First-principles data

According to r²SCAN, LaYSbO2 [I4mm] has an imaginary part of the interband dielectric function at 0.5 eV of 0.22, an imaginary part of the interband dielectric function at 0.75 eV of 0.06, an imaginary part of the interband dielectric function at 1 eV of 0.02, an imaginary part of the interband dielectric function at 1.25 eV of 0.18, an imaginary part of the interband dielectric function at 1.5 eV of 0.43 and an imaginary part of the interband dielectric function at 2 eV of 0.31.